{"compound": "triclinic Au₂Cu₁₃", "space_group": "P1̄, #2", "method": "HSE06 hybrid DFT", "remark": "doubtful: it includes the strain energy of another functional's geometry", "formation energy [eV/atom]": -0.01}
{"compound": "tetragonal InGaAl₂N₄", "space_group": "P4̄2c, #112", "system": "point defect V_Ga⁰, 32-atom simulation cell", "method": "DSH", "theoretical gap between filled and empty levels [eV]": 0.000, "net spin moment of the cell [μB]": 1, "largest spin moment on one atom [μB]": 0.207}
{"compound": "LuCu2O4", "space_group": "I41/a", "method": "r2SCAN meta-GGA", "remark": "doubtful: the cell may not be fully relaxed", "density of states within about 0.4 eV of the Fermi level [states/eV per atom]": 0.242, "spin polarisation near the Fermi level [%]": 89.78, "largest spin moment on one atom [μB]": 0.376}
{"compound": "rhombohedral Ba₂Mg₁₇", "space_group": "R3̄m, #166", "system": "point defect Ca_Ba, 1-in-4 replacement", "method": "AM05", "density of states within about 0.4 eV of the Fermi level [states/eV per atom]": 0.504}
{"compound": "Ca2Pd3Si", "space_group": "R-3m", "system": "Ge substituting for Si, 12.5% Ge", "method": "r2SCAN meta-GGA", "lattice constant a [Å]": 5.603, "lattice constant c [Å]": 12.08, "mean distance from the doped site to its 6 nearest neighbours [Å]": 2.645, "change in volume per atom [%]": 0.363}
{"compound": "monoclinic Sr₂ZnNAs", "space_group": "P2₁/m, #11", "method": "DFT (PBEsol)", "elastic Debye temperature [K]": 310.5}
{"compound": "A15 Nb3Ge", "space_group": "Pm-3n", "system": "Mn substituting for Nb, 1 in 24", "method": "r2SCAN meta-GGA", "density of states within about 0.4 eV of the Fermi level [states/eV per atom]": 0.946, "spin polarisation near the Fermi level [%]": -9.43, "net spin moment of the cell [μB]": 3.552, "largest spin moment on one atom [μB]": 3.372}
{"compound": "rhombohedral LaY₄Se₅ (112̄0)", "space_group": "R3̄m, #166", "system": "film thickness 4.0 Å", "method": "HSEsol", "theoretical band gap [eV]": 0.00}
{"compound": "tetragonal Ca₂Pt₃PdAl₄", "space_group": "P4̄m2, #115", "system": "point defect V_Pd⁰, 40-atom simulation cell", "method": "r2SCAN meta-GGA", "mean outward shift of the defect site's first shell of neighbours [Å]": -0.219, "largest shift of a host atom [Å]": 0.235}
{"compound": "cubic CsRbHgTe", "space_group": "F4̄3m, #216", "system": "point defect Te_Hg⁰, vs. pure elements, 32 atoms/cell", "method": "r2SCAN+D4", "remark": "doubtful: it includes the strain energy of another functional's geometry", "formation energy [eV]": 0.81}
{"compound": "RhNiZn2", "space_group": "Fm-3m", "system": "(110) surface, 8.2 Å film", "method": "r2SCAN+rVV10", "work function [eV]": 4.78}
{"compound": "beta-Ge3N4", "space_group": "P63/m", "system": "Pt substituting for Ge, 1 in 12", "method": "HSE06 hybrid DFT", "theoretical widest gap near the Fermi level [eV]": 1.580, "theoretical gap between filled and empty levels [eV]": 1.580}